Computed values

At the ωB97M-V//ωB97X-D3(BJ) level, the gas-phase dissociation SiF2(SMe)⁻ → SiF2 + SMe⁻ (remark: not checked against measurements) shows a ΔE_diss(0 K) of 2.00 eV.
At the ωB97M-V//ωB97X-D3(BJ) level, the gas-phase dissociation TeHMe⁺ → TeH + CH3⁺ (remark: not checked against measurements) shows a ΔE_diss(0 K) of 3.58 eV.
According to ωB97M-V//ωB97X-D3(BJ), the gas-phase dissociation TaCl4(OPh)⁻ → TaCl3(OPh) + Cl⁻ (remark: not checked against measurements) has a ΔE_diss(0 K) of 2.62 eV.
At the ωB97M-V//ωB97X-D3(BJ) level, the gas-phase dissociation Ni(OMe)⁺ → Ni + OCH3⁺ (rearranged) (remark: not checked against measurements; the double hybrid and the other functionals disagree) shows a ΔE_diss(0 K) of 2.09 eV.
According to ωB97M-V//ωB97X-D3(BJ), the fragmentation of gaseous GaO⁺ to Ga⁺ and neutral O (remark: not checked against measurements) has a ΔE_diss(0 K) of 0.13 eV.
According to ωB97M-V//ωB97X-D3(BJ), the gas-phase dissociation TaCl5(AsH3)⁺ (in loosely held pieces) → TaCl5⁺ + AsH3 (remark: not checked against measurements; DFT may falsely share the charge between the ion's pieces) has a ΔE_diss(0 K) of 1.49 eV.
At the ωB97M-V//ωB97X-D3(BJ) level, the gas-phase dissociation S2F2⁻ → SF⁻ + SF (parent molecule: disulfur difluoride) (remark: not checked against measurements) shows a ΔE_diss(0 K) of 2.27 eV.
According to ωB97M-V//ωB97X-D3(BJ), gas-phase elimination of atomic chlorine from HfClBr2⁺ yielding HfBr2⁺ (remark: not checked against measurements) has a ΔE_diss(0 K) of 4.95 eV.
According to ωB97M-V//ωB97X-D3(BJ), the gas-phase dissociation PbMe2⁺ → PbMe + CH3⁺ (remark: not checked against measurements) has a ΔE_diss(0 K) of 3.92 eV.
According to ωB97M-V//ωB97X-D3(BJ), the F⁻ + HfCl3 dissociation channel of isolated HfFCl3⁻ (remark: not checked against measurements) has a ΔE_diss(0 K) of 4.53 eV.
At the ωB97M-V//ωB97X-D3(BJ) level, the gas-phase dissociation tBu-dad⁺ → (CH3)3CNCHCHNC(CH2)(CH3)2 + H⁺ (parent molecule: 1,4-di-tert-butyl-1,4-diazabutadiene) (remark: not checked against measurements; the ion is at best metastable) shows a ΔE_diss(0 K) of 9.45 eV.
At the ωB97M-V//ωB97X-D3(BJ) level, the gas-phase dissociation CF3OCF=CF2⁻ → CF3OCFCF⁻ + F (parent molecule: perfluoro(methyl vinyl ether)) (remark: not checked against measurements) shows a ΔE_diss(0 K) of 3.10 eV.